Mn3S8Sc3 (C2/m, monoclinic) | DFT-r2SCAN | max. atomic-sphere spin moment m_s 4.14 μB
Pd4ScYZn2 (R-3m, rhombohedral) | DFT-r2SCAN | Y 4d partial density of states at the Fermi level per eV per Y atom 0.88 | Sc 3d partial density of states at the Fermi level per eV per Sc atom 0.70 | Pd 4d partial density of states at the Fermi level per eV per Pd atom 0.18 | Zn 3d partial density of states at the Fermi level per eV per Zn atom 0.009
FRhS (P3m1, trigonal) | r2SCAN+rVV10 | G-modulus 34.8 GPa | modulus of elasticity in tension 87.2 GPa | Poisson's ratio ν 0.25 | calculated density 5.71 g/cm^3 | hydrostatic bulk modulus 42.8 GPa | universal anisotropy index A^U 3.9
C9H20O4S2 (P-1, triclinic) | r2SCAN+rVV10 | mean Bader basin volume V_Bader of C 9.1 Å³ | mean Bader basin volume V_Bader of H 6.2 Å³ | mean Bader basin volume V_Bader of O 17.1 Å³ | mean Bader basin volume V_Bader of S 6.7 Å³
At2MnO6 (P21, monoclinic) | r2SCAN+U | volume per atom 14.6 Å³/atom
CSi2W2Y2 (C2/m, monoclinic) | DFT-r2SCAN | Fermi-level DOS including spin-orbit effects 0.23 per eV per atom | SOC-corrected cohesive energy 6.35 eV per atom
CrGaNbO6 (P42nm, tetragonal) | DFT-HSE06 | calculated VBM–CBM gap 1.78 eV
MoPdPt6 (P4/mmm, tetragonal) | DFT-r2SCAN | perceptual lightness L* 88 | a* 1 | color parameter b* 2 | chroma C* 2
As2Fr2InNa (Ibam, orthorhombic) | r2SCAN+rVV10 | volume per atom 33.8 Å³/atom
Pt3Ta2Zn (P4/mmm, tetragonal) | DFT-r2SCAN | worst-axis resistivity scaling figure of merit ρ_0 × λ 13.1 ×10⁻¹⁶ Ω m²
Al2MgPd2 (P4/mbm, tetragonal) | DFT-r2SCAN | d_NN(Pd–Al) 2.56 angstrom | d_NN(Mg–Al) 2.87 angstrom
Sc5Se6 (C2/m, monoclinic) | DFT-r2SCAN | Im ε_inter at ħω = 3 eV 3.9 | Im ε_inter at ħω = 5 eV 8.1
In4Mg2SrZn (R-3m, rhombohedral) | DFT-r2SCAN | unscreened plasma energy of the conduction electrons 4.40 eV | smallest principal value of unscreened ħω_p 3.31 eV | lowest plasmon excitation energy 10.91 eV | plasmonic quality factor −ε_1/ε_2 at 633 nm 0.80 | opaque-surface solar absorptance α_sol 23 % | luminous transmittance of a 10 nm thick film 16 %
Ba2AgBiO6 (C2/m) | DFT-r2SCAN | average Ag Bader charge 1.20 e | average Ba Bader charge 1.61 e | average Bi Bader charge 2.52 e | average O Bader charge -1.16 e
CaGe2Sr3 (Ibam, orthorhombic) | DFT-r2SCAN | m_h* (∥ c) 0.44 m_e | m_h* along a 0.61 m_e | hole effective mass along the b axis 2.5 m_e
Pd4PtSb2 (P4/mmm, tetragonal) | DFT-r2SCAN | Fermi-level DOS including spin-orbit effects 0.53 per eV per atom
GdTl3 (Pm-3m, cubic) | DFT-r2SCAN | Gd 5d partial density of states at the Fermi level per eV per Gd atom 0.73 | Gd 4f partial density of states at the Fermi level per eV per Gd atom 0.076 | Tl 6s partial density of states at the Fermi level per eV per Tl atom 0.071 | Tl 6p partial density of states at the Fermi level per eV per Tl atom 0.33
wurtzite-stannite Cu2GeMnSe4 | r2SCAN shifted to the HSE06 gap | long-wavelength refractive index 2.92 | optical dielectric constant 8.54 | n at 589 nm 3.18 | long-wavelength refractive-index anisotropy 0.141 | 589 nm birefringence 0.458 | direct absorption edge (α = 1 μm⁻¹) 1.39 eV
CsCl-type CoSi | DFT-r2SCAN | Co 3d partial density of states at the Fermi level per eV per Co atom 0.43 | Si 3p partial density of states at the Fermi level per eV per Si atom 0.069
KNa2Tl3Cl6 (C2/m) | r2SCAN + SOC | magnitude of the valence-band spin splitting 0.00 meV | spin-splitting parameter α of the valence band 0.00 eV Å | CB spin splitting 0.00 meV | spin-splitting parameter α of the conduction band 0.00 eV Å
Dy2In3NdSe6 (C2/m, monoclinic) | r2SCAN+rVV10 shifted to the HSE06 gap | long-wavelength refractive index 2.93 | optical dielectric constant 8.58 | n at 589 nm 3.43 | long-wavelength refractive-index anisotropy 0.160 | 589 nm birefringence 0.392 | direct absorption edge (α = 1 μm⁻¹) 2.07 eV
CCl2Eu2N2 (C2/m, monoclinic) | DFT-r2SCAN | calculated rate of change of the minimum vertical gap with the natural logarithm of volume 2.05 eV | logarithmic derivative of the magnetic moment with respect to volume 0.00 | hydrostatic bulk modulus 46.4 GPa
GdLiO8W2 (P2/c, monoclinic) | DFT-r2SCAN | mean Bader basin volume V_Bader of Li 3.4 Å³ | mean Bader basin volume V_Bader of Gd 14.4 Å³ | mean Bader basin volume V_Bader of W 9.1 Å³ | mean Bader basin volume V_Bader of O 14.0 Å³
B7CsLi4Na2O14 (P-1, triclinic) | DFT-r2SCAN | non-SOC r2SCAN band gap 5.47 eV
B24Gd3Pu (P4/mmm, tetragonal) | DFT-r2SCAN | Gd spin moment magnitude (with SOC) 6.95 μB | Pu spin moment magnitude (with SOC) 4.89 μB | net μ_spin (SOC) 0.14 μB per formula unit
BiCl8KPb2 (P2/m, monoclinic) | r2SCAN + SOC | magnitude of the valence-band spin splitting 0.00 meV | spin-splitting parameter α of the valence band 0.00 eV Å | CB spin splitting 0.00 meV | spin-splitting parameter α of the conduction band 0.00 eV Å
C13H9BF2N2S (Cc, monoclinic) | r2SCAN+rVV10 | stiffness coefficient c44 4.5 GPa | stiffness coefficient c55 8.2 GPa | stiffness coefficient c66 7.2 GPa | stiffness coefficient c15 2.8 GPa | stiffness coefficient c25 1.3 GPa | stiffness coefficient c35 2.9 GPa
Au5CuMn (P4/mmm, tetragonal) | DFT-r2SCAN | net magnetic moment μ 0.00 Bohr magnetons per atom
CaO3S (P21/m, monoclinic) | DFT-r2SCAN | electron density-of-states effective mass 1.7 m_e | conduction-band effective DOS at 300 K 5.8e+19 per cm³ | ΔE to next CB 0.19 eV | hole effective mass m_p* 3.2 m_e | hole DOS effective mass 5.5 m_e | effective density of states at the valence band edge at 300 K 3.2e+20 per cm³
Ti5InGa4 (P4/mmm) | DFT-r2SCAN | Ga 4s PDOS per atom integrated over occupied states 1.1 | occupied Ga 4s band center relative to the Fermi level -6.99 eV | Ga 4p PDOS per atom integrated over occupied states 2.4 | occupied Ga 4p band center relative to the Fermi level -3.22 eV
Na6HgO4 (P63mc) | DFT-r2SCAN | volume per atom 14.6 Å³/atom
C7H3NO6U (P212121, orthorhombic) | r2SCAN+rVV10 | volume per atom 12.5 Å³/atom